{"formula": "baddeleyite-type HfO2", "case": "Ta(Hf)-N(O) pair, charge +1, spin 1/2, on the O site with 3 Hf at a mean 2.08 Å, about C1 symmetry, nucleus: O with 3 Hf at 2.03 to 2.16 Å, 2.8 Å from the atom with the most spin", "xc": "PBEsol on HSE06 geometries", "remark": "this charge is never the stable one", "isotropic ¹⁷O hyperfine coupling a [MHz]": -8.07, "axial ¹⁷O hyperfine coupling b (A∥ = a + 2b) [MHz]": -6.43, "quadrupole coupling eQVzz/h of ¹⁷O [MHz]": 0.78, "net spin on the atom (in its Voronoi cell) [electrons]": 0.040}
{"formula": "m-ZrO2", "case": "Sr(Zr)-Cl(O) pair, charge -2, spin 1/2, on the O site with 3 Zr at a mean 2.09 Å, about C1 symmetry, nucleus: O with 4 Zr at 2.14 to 2.30 Å, 3.75 Å from the atom with the most spin", "xc": "DD-PBE0 on HSE06 geometries", "isotropic ¹⁷O hyperfine coupling a [MHz]": -0.73, "axial ¹⁷O hyperfine coupling b (A∥ = a + 2b) [MHz]": -2.26, "quadrupole coupling eQVzz/h of ¹⁷O [MHz]": -0.45, "net spin on the atom (in its Voronoi cell) [electrons]": 0.022}
{"formula": "sapphire (Al2O3)", "case": "Be(Al) center, charge +1, spin 1, about C1 symmetry, nucleus: O with 3 Al at 1.89 to 1.98 Å, with the most spin, mean of 2 alike", "xc": "r2SCAN on HSE06 geometries", "remark": "in a test radical the isotropic part was over 25% off the all-electron value", "isotropic ¹⁷O hyperfine coupling a [MHz]": -44.5, "axial ¹⁷O hyperfine coupling b (A∥ = a + 2b) [MHz]": -53.2}